Calculated properties

## hydroxylated monoclinic HfO2(-111), with 2.3 terminal OH and 2.3 bridging OH per nm², N atom (in C8H20HfN2; bonded to 2 C and Hf) of the adsorbed product of the step O-H* + O-Hf(NEt2)3* → (O)2Hf(NEt2)2* + HNEt2 (earlier: Hf(NEt2)4 binds at O-H and loses NEt2 as HNEt2), coverage 0.76 per nm²
HSE06 ΔSCF on r2SCAN+rVV10 geometries results
remark: not checked against measurements; the product may have lower forms
core-level N 1s binding-energy shift (relative to N bonded to 2 C and Hf in gaseous Hf(NEt2)4): -0.21 eV

## wurtzite AlN, nearest-neighbor Li_Al–Hᵢ pair, charge -1, atom: N with 1 H at 1.02 Å and 3 Al at 1.89 Å, 1.0 Å from the defect
HSE06 ΔSCF on r2SCAN geometries results
remark: such values missed their lab check
core-level N 1s binding-energy shift (relative to the perfect crystal): 0.60 eV

## α-cristobalite SiO2(101) with 4.9 F per nm², N atom (in C9H17N2Zr; bonded to 2 C and Zr; one of 2 alike) of reacted ZrCp(NMe2)3 (split into C9H17FN2Zr (with F from the slab, with no bond to the surface) and C2H6N (on Si)), coverage 0.61 per nm²
r2SCAN ΔSCF on r2SCAN+rVV10 geometries results
remark: not checked against measurements; other products may be lower
core-level N 1s binding-energy shift (relative to N bonded to 2 C and Zr in gaseous ZrCp(NMe2)3, a mean over 3 such atoms): 0.51 eV
initial-state part of the N 1s shift (relative to N bonded to 2 C and Zr in gaseous ZrCp(NMe2)3, a mean over 3 such atoms): 0.93 eV
final-state (screening) part of the N 1s shift (relative to N bonded to 2 C and Zr in gaseous ZrCp(NMe2)3, a mean over 3 such atoms): -0.42 eV

## clean β-Si₃N₄(0001) surface, N atom (bonded to 2 C and Si, and to Si of the surface; one of 2 alike) of intact adsorbed SiH(NMe2)3, surface concentration Γ = 0.67 nm⁻²
r2SCAN ΔSCF on r2SCAN+rVV10 geometries results
remark: not checked against measurements; the surface is metastable, as it has a lower form; at best metastable, as a reacted form is lower
core-level N 1s binding-energy shift (relative to N bonded to 2 C and Si in gaseous SiH(NMe2)3): 2.06 eV
initial-state part of the N 1s shift (relative to N bonded to 2 C and Si in gaseous SiH(NMe2)3): 3.63 eV
final-state (screening) part of the N 1s shift (relative to N bonded to 2 C and Si in gaseous SiH(NMe2)3): -1.57 eV

## hydroxyl-covered monoclinic ZrO₂(-111) with a bridging OH density of 4.5 × 10¹⁴ cm⁻², N atom (in C6H18N3Ti; bonded to 2 C and Ti, and to Zr of the surface; one of 2 alike) of the adsorbed product of the step O-H* + Ti(NMe2)4 → O-Ti(NMe2)3* + HNMe2, surface concentration Γ = 0.75 nm⁻²
HSE06 ΔSCF on r2SCAN+rVV10 geometries results
remark: not checked against measurements; the product may have lower forms
core-level N 1s binding-energy shift (relative to N bonded to 2 C and Ti in gaseous Ti(NMe2)4): -0.25 eV

## hexagonal GaN, nearest-neighbor Cd_Ga–V_N pair, charge +2, atom: N with 3 Ga at 1.89 to 1.93 Å and 1 Cd at 2.14 Å, 2.1 Å from the defect
HSE06 ΔSCF on r2SCAN geometries results
remark: such values missed their lab check
core-level N 1s binding-energy shift (relative to the perfect crystal): 0.21 eV

## bare Cu(111), N atom (bonded to 2 C and Zr, and to Cu of the surface; one of 2 alike) of intact adsorbed Zr(NMe2)4, coverage 0.67 per nm²
RPBE ΔSCF on r2SCAN+rVV10 geometries results
remark: not checked against measurements
core-level N 1s binding-energy shift (relative to N bonded to 2 C and Zr in gaseous Zr(NMe2)4, after adding the adsorbate-free surface's work function): 0.07 eV